Q: What does PBEsol+SOC give for Ti2Si2O7 in C2/m (keeping the Sc2Si2O7 lattice)?
A: The average DOS within approximately ±0.4 eV of the Fermi level is 0.504 states/eV per atom, the largest atomic spin magnetic moment is 0.891 μ_B and the maximum absolute local orbital moment is 0.028 μ_B.

Q: What does LDA give for PbNi2Co in P4/mmm?
A: The average DOS within approximately ±0.2 eV of the Fermi level is 1.151 states/eV per atom, the Fermi-surface average of vF is 1.571 10⁵ m/s, the spin polarization near EF is -67.77 % and the largest atomic spin magnetic moment is 0.813 μ_B.

Task: estimate the PBEsol result for Al4Cr3 in I4/mmm (-1.6% isotropic strain within the (001) plane).
Answer: average DOS within approximately ±0.2 eV of the Fermi level 0.482 states/eV per atom, spin polarization near EF -10.45 %, largest atomic spin magnetic moment 1.839 μ_B, magneto-crystalline anisotropy energy per atom (positive values indicate an easy axis) 0.023 meV atom⁻¹, uniaxial magnetocrystalline anisotropy constant Ku (positive for easy axis) 0.277 MJ/m³ and orbital moment of the most magnetic element 0.001 μ_B

Q: What does rev-vdW-DF2 give for GeAsS3 in C2/m?
A: The formation energy per atom is -0.3 eV atom⁻¹.

Q: What does rev-vdW-DF2 give for PdPtSe2O6 in P-1 (-2% uniaxial strain along [001])?
A: The hole effective mass mh* harmonically averaged over directions is 1.975 m_e, the strain energy Es is 0.466 meV atom⁻¹ and the uniaxial stress σ (positive in tension) is -0.474 GPa.

Q: What does LDA give for CrS2 (chromium disulfide) in Fd-3m?
A: The average DOS within approximately ±0.4 eV of the Fermi level is 0.760 states/eV per atom, the spin polarization near EF is 73.58 % and the largest atomic spin magnetic moment is 2.066 μ_B.

Q: What does SOGGA give for GaAlY2ScN5 in Cm?
A: The hole effective mass mh* harmonically averaged over directions is 1.873 m_e.

Q: What does PBEsol give for PuAg2Cl6 in C2/m (remark: doubtful: the gap is so narrow that the bands may be inverted)?
A: The hole effective mass mh* harmonically averaged over directions is 4.091 m_e.